In2Te (space group P-3m1)
functional: r²SCAN+rVV10
net magnetic moment μ: 0.00 μ_B/atom

chalcopyrite CdSiAs$_{2}$
functional: r²SCAN+rVV10
net magnetic moment μ: 0.00 μ_B/atom

Zn$_{3}$Fe$_{2}$ (space group I4/mmm, no. 139)
functional: r²SCAN+rVV10
net magnetic moment μ: 1.05 μ_B/atom

Au$_{3}$Ba$_{2}$Si (space group Fmmm, no. 69)
functional: r²SCAN+rVV10
net magnetic moment μ: 0.00 μ_B/atom

Mg$_{3}$NF$_{3}$ (space group Pm$\bar{3}$m, no. 221)
functional: DFT (r2SCAN)
net magnetic moment μ: 0.00 μ_B/atom

Ag2SbSe3 (space group Pnma)
functional: r²SCAN+rVV10
net magnetic moment μ: 0.00 μ_B/atom

V$_{16}$Bi$_{3}$O$_{32}$ (space group P1, no. 1)
functional: r²SCAN+U
remark: the magnetic order is undecided
net magnetic moment μ: 0.45 μ_B/atom

W$_{2}$P$_{3}$ (space group C2/m, no. 12)
functional: DFT (r2SCAN)
net magnetic moment μ: 0.00 μ_B/atom

ErNbO4 (space group No. 15)
functional: DFT (r2SCAN)
remark: 4f moments left out
net magnetic moment μ: 0.00 μ_B/atom

Te2SeO7 (space group Pmn21)
functional: HSEsol
net magnetic moment μ: 0.00 μ_B/atom

Co$_{7}$Fe$_{3}$ (space group C2/m, no. 12)
functional: r²SCAN+rVV10
net magnetic moment μ: 2.19 μ_B/atom

VHfO$_{4}$ (space group C2/m, no. 12)
functional: DFT (r2SCAN)
remark: the magnetic order is undecided
net magnetic moment μ: 0.00 μ_B/atom

Tl$_{2}$Rh$_{3}$S$_{2}$ (space group R$\bar{3}$m, no. 166)
functional: DFT (r2SCAN)
net magnetic moment μ: 0.00 μ_B/atom

Sc2BC2 (space group I4/mmm)
functional: r²SCAN+rVV10
net magnetic moment μ: 0.00 μ_B/atom

MoCrO$_{4}$ (space group C2/m, no. 12)
functional: r²SCAN+U
net magnetic moment μ: 0.00 μ_B/atom

ScFeLi$_{2}$Si$_{4}$O$_{12}$ (space group C2, no. 5)
functional: r²SCAN+U
net magnetic moment μ: 0.00 μ_B/atom